DFT results

| Crystal | Theory | Theoretical minimum direct energy gap [eV] | lab value |
|---|---|---|---|
| herzenbergite (SnS) | HSE06 | 1.507 | smallest direct gap 1.3 eV (orthorhombic, bulk) |